At the PBEsol level, a neutral vacancy on the Mg sublattice in hexagonal Mg₂PtSi (space group P6₃/mmc) (vs. pure elements, 32 atoms/cell) (remark: doubtful: it includes the strain energy of another functional's geometry) shows a formation energy of -0.80 eV. According to SevenNet-0 (machine-learned potential), a neutral vacancy on the O sublattice (site 1 of 4) in monoclinic Sn₃GeO₈ (space group P2/m) (vs. pure elements, 24 atoms/cell) has a formation energy of 3.94 eV. At the r2SCAN+SOC level, a neutral Cu vacancy in IrCuAl2 (space group Cmme) (32-atom cell, from the pure elements) (remark: doubtful: it includes the strain energy of another functional's geometry) shows a formation energy of 0.71 eV. At the r2SCAN level, a neutral vacancy on the Hf sublattice in tetragonal HfZrO₄ (space group P4̄2₁m) (vs. pure elements, 24 atoms/cell) (remark: doubtful: it includes the strain energy of another functional's geometry) shows a formation energy of 18.19 eV. According to PBEsol, a neutral vacancy on the Te sublattice in orthorhombic CsTeSeO₆ (space group Imma) (vs. pure elements, 36 atoms/cell) (remark: doubtful: it includes the strain energy of another functional's geometry) has a formation energy of 7.59 eV. At the r2SCAN+D3(BJ) level, a neutral S antisite on the Hf site (next to 3 Se and 3 Te) in trigonal Hf₂SSe₂Te (space group P3m1) (vs. pure elements, 24 atoms/cell) shows a formation energy of 4.55 eV. At the PBE level, a neutral vacancy on the Nb sublattice (site 2 of 3) in trigonal TiNb₃Al₂C₂ (space group P3m1) (vs. pure elements, 32 atoms/cell) (remark: doubtful) shows a formation energy of 4.46 eV. According to PET-OMat-S (machine-learned potential), a neutral Cd antisite on the Te site (next to 1 Cd and 3 Hg) in trigonal CdHgTe₂ (space group P3m1) (vs. pure elements, 36 atoms/cell) has a formation energy of 1.65 eV. At the r2SCAN level, a neutral interstitial Li atom in monoclinic SnGe₄Si (space group C2) (vs. pure elements, 24 atoms/cell) (remark: doubtful: it includes the strain energy of another functional's geometry) shows a formation energy of 0.32 eV. According to r2SCAN+SOC, a neutral vacancy on the Bi sublattice in beta-Bi₂Pd (Bi-rich chemical potentials, 27 atoms per supercell, biaxial ε∥ = -1.2% in (001)) (remark: doubtful: it includes the strain energy of another functional's geometry) has a formation energy of -0.35 eV. At the PW91 level, a neutral In antisite on the Sb site (site 2 of 2) in trigonal In₂PSb (space group P3m1) (vs. pure elements, 32 atoms/cell) (remark: doubtful: it includes the strain energy of another functional's geometry) shows a formation energy of 0.90 eV. At the PBE level, a neutral Bi interstitial in NaBi (space group P4/mmm) (32-atom cell, Bi-rich) shows a formation energy of 1.90 eV. According to PET-MAD-S 1.6+D3(BJ) (machine-learned potential), a neutral vacancy on the Cd sublattice in tetragonal CdHgI₄ (space group P4̄m2) (vs. pure elements, 24 atoms/cell) has a formation energy of 3.35 eV. According to PET-MAD-S 1.6+D3(BJ) (machine-learned potential), a neutral vacancy on the Bi sublattice (site 1 of 3) in triclinic BiSbTe₃ (space group P1) (vs. pure elements, 30 atoms/cell) has a formation energy of 1.82 eV. At the PBEsol level, neutral interstitial Ga in chalcopyrite CuGaS₂ (vs. pure elements, 32 atoms/cell) shows a formation energy of 3.32 eV. According to PBE, a neutral interstitial Cu atom in cubic Si₇C (space group P4̄3m) (32-atom cell, Si-rich growth conditions) has a formation energy of 0.79 eV. At the r2SCAN level, a neutral vacancy on the In sublattice (10-fold site) in hexagonal KCo₂In₉ (space group P6/mmm) (vs. pure elements, 24 atoms/cell) shows a formation energy of 1.39 eV. At the rVV10 level, a neutral vacancy on the Mo sublattice (site 1 of 3) in trigonal WMo₃Se₂Te₆ (space group P3m1) (vs. pure elements, 36 atoms/cell) shows a formation energy of 3.14 eV. At the MACE-MPA-0 (machine-learned potential) level, a neutral vacancy on the Ti sublattice (11-fold site) in hexagonal Ti₂Ga (space group P6₃/mmc) (36-atom cell, Ti-rich growth conditions) shows a formation energy of 1.70 eV. At the PBE level, a neutral vacancy on the W sublattice (next to 4 Ge and 2 Si) in orthorhombic W₂SiGe (space group Pmm2) (vs. pure elements, 32 atoms/cell) shows a formation energy of 1.35 eV. At the PBE+D3(BJ) level, a neutral vacancy on the Pt sublattice in trigonal ZrPtSe₃Te (space group P3m1) (vs. pure elements, 24 atoms/cell) shows a formation energy of 2.73 eV. According to r2SCAN+rVV10, a neutral vacancy on the Se sublattice in hexagonal WMoSe₂Te₂ (space group P6̄m2) (vs. pure elements, 24 atoms/cell) (remark: doubtful: it includes the strain energy of another functional's geometry) has a formation energy of 3.60 eV. According to PET-OMat-S+D3(BJ) (machine-learned potential), a neutral vacancy on the Te sublattice in trigonal Cd₃SSeTe (space group P3m1) (vs. pure elements, 24 atoms/cell) has a formation energy of 2.00 eV. At the PET-OMat-S (machine-learned potential) level, a neutral Sb antisite on the In site (site 5 of 5) in monoclinic In₅P₄Sb (space group Cm) (vs. pure elements, 30 atoms/cell) shows a formation energy of 1.62 eV. According to PBEsol, a neutral Pt interstitial in PtTe (space group R-3m) (28-atom cell, Te-rich) has a formation energy of 1.23 eV. At the PBE level, neutral interstitial B in AlB2-type MnB₂ (24-atom cell, B-rich growth conditions) shows a formation energy of 4.08 eV. At the PBE+D3 level, a neutral Ga vacancy in In3GaSe4 (space group P3m1) (32-atom cell, from the pure elements) (remark: doubtful: it includes the strain energy of another functional's geometry) shows a formation energy of 2.14 eV. At the PBEsol level, a neutral vacancy on the Te sublattice (site 1 of 5) in triclinic Bi₂Sb₂STe₅ (space group P1) (vs. pure elements, 30 atoms/cell) (remark: doubtful) shows a formation energy of 1.27 eV. At the RPBE level, a neutral Ag antisite on the Ga site in chalcopyrite AgGaS₂ (vs. pure elements, 32 atoms/cell) (remark: doubtful: it includes the strain energy of another functional's geometry) shows a formation energy of 3.14 eV. At the SevenNet-0 (machine-learned potential) level, a neutral vacancy on the B sublattice (next to 2 C) in rhombohedral B₁₃C₂ (space group R3̄m) (30-atom cell, C-rich growth conditions) shows a formation energy of 1.05 eV. According to PET-MAD-S 1.6 (machine-learned potential), a neutral interstitial B atom in orthorhombic Ti₃MoN₂ (space group Imm2) (-3% biaxial strain in the (001) plane ({001} in the parent tetragonal cell), 30-atom supercell, referenced to the pure elements) has a formation energy of -0.44 eV. According to PBE, a neutral vacancy on the Li sublattice in orthorhombic Li₂FeCl₄ (space group Cmmm) (vs. pure elements, 28 atoms/cell) (remark: doubtful: it includes the strain energy of another functional's geometry) has a formation energy of 2.05 eV.